crystal  symmetry  case  method  remark  formation energy E$_{f}$ [eV]
Y$_{6}$GaAs$_{2}$Se$_{3}$  C2/m, No. 12  neutral $\mathrm{As_{Se}}$ defect (site 1 of 2), 36-atom cell, from the pure elements  PBEsol  doubtful: it relaxed to a cell whose proportions differ from the given one's by over 8%  0.7
Ti$_{5}$TaC$_{5}$  P$\bar{1}$, No. 2  neutral $\mathrm{Ta_{Ti}}$ defect (site 2 of 3), 33-atom cell, from the pure elements  r²SCAN  -  0.3
ZrSnPtS6  Cm  neutral Sn vacancy, 36-atom cell, from the pure elements  r²SCAN  doubtful: it includes the strain energy of another functional's geometry  3.9
W$_{3}$MoS$_{6}$Se$_{2}$  P$\bar{6}$m2, No. 187  neutral $\mathrm{Se_{S}}$ defect (site 3 of 3), 36-atom cell, from the pure elements  LDA  doubtful: it includes the strain energy of another functional's geometry  0.7
Nb2Ti3C5  C2/m  neutral Nb-on-Ti antisite (site 1 of 2), 30-atom cell, from the pure elements  PBEsol  -  0.6
Hf2SeTe3  P-3m1  neutral Hf interstitial, 36-atom cell, from the pure elements  r2SCAN+D3(BJ)  -  -0.3
Hf3Zr3GaBi2  P-62m  neutral Hf-on-Zr antisite, 27-atom cell, from the pure elements  r2SCAN+rVV10  -  0.4
HgZn$_{2}$S$_{2}$Se  P3m1, No. 156  neutral $\mathrm{V_{Se}}$ defect (next to 1 Hg and 3 Zn), 36-atom cell, from the pure elements  PBEsol  -  2.3
LiSrBi  Pnma, No. 62  neutral $\mathrm{Bi_{i}}$ defect, 24-atom cell, from the pure elements  optB88-vdW  doubtful: it includes the strain energy of another functional's geometry  2.4
SrNiGe3  I4mm  neutral Sr vacancy, 25-atom cell, from the pure elements  r²SCAN  -  3.3
Sc8Te  P-62m  neutral Sc vacancy (12-fold site), 27-atom cell, Sc-rich  r²SCAN  -  1.9
CdHg$_{6}$Te$_{7}$  R3m, No. 160  neutral $\mathrm{V_{Te}}$ defect (site 2 of 7), 42-atom cell, from the pure elements  LDA  doubtful: it includes the strain energy of another functional's geometry  1.9
Hf3Ti2W3C4  P3m1  neutral Hf vacancy (site 2 of 3), 48-atom cell, from the pure elements  r2SCAN+SOC  doubtful: it includes the strain energy of another functional's geometry  4.5
TiAgCu$_{4}$  F$\bar{4}$3m, No. 216  neutral $\mathrm{Ag_{Cu}}$ defect, 24-atom cell, from the pure elements  optB86b-vdW  doubtful: it includes the strain energy of another functional's geometry  0.8
TaPtSSe3  P3m1  neutral Se vacancy (site 3 of 3), 24-atom cell, from the pure elements  HSE06+D3(BJ)  doubtful: it includes the strain energy of another functional's geometry  2.4
TaWGeSi$_{3}$  P4mm, No. 99  neutral $\mathrm{W_{Ta}}$ defect, 24-atom cell, from the pure elements  optB88-vdW  doubtful: it includes the strain energy of another functional's geometry  0.2
InBi$_{2}$Te$_{4}$  R$\bar{3}$m, No. 166  neutral $\mathrm{Bi_{i}}$ defect, 28-atom cell, from the pure elements  MACE-MPA-0 (machine-learned potential)  doubtful: it includes the strain energy of another functional's geometry  1.7
CuSO$_{3}$  C2/m, No. 12  neutral $\mathrm{V_{Cu}}$ defect, 30-atom cell, from the pure elements  rVV10  -  1.5
ZrTi$_{4}$Se$_{10}$  P$\bar{3}$m1, No. 164  neutral $\mathrm{V_{Ti}}$ defect (site 1 of 2), 45-atom cell, from the pure elements  LDA  doubtful: it includes the strain energy of another functional's geometry  6.2
Pt$_{7}$Sb  Fm$\bar{3}$m, No. 225  neutral $\mathrm{V_{Pt}}$ defect (next to 10 Pt and 2 Sb), 32-atom cell, Pt-rich  PBEsol  -  0.5
Zr$_{3}$Mn$_{8}$Ga  P3m1, No. 156  neutral $\mathrm{V_{Mn}}$ defect (next to 6 Mn), 36-atom cell, from the pure elements  HSE06  doubtful: it includes the strain energy of another functional's geometry  -7.0
LaRhC$_{2}$  P4$_{1}$, No. 76  neutral $\mathrm{V_{La}}$ defect, 32-atom cell, from the pure elements  r2SCAN+rVV10+SOC  doubtful: it includes the strain energy of another functional's geometry  5.9
ScInCrF$_{6}$  C2, No. 5  neutral $\mathrm{V_{F}}$ defect (site 3 of 3), 27-atom cell, from the pure elements  PBEsol  -  5.5
Ti5Nb2Au  I4/mmm  neutral Ti vacancy (next to 2 Au, 4 Nb and 2 Ti), 32-atom cell, from the pure elements  HSE06  doubtful: it includes the strain energy of another functional's geometry  1.9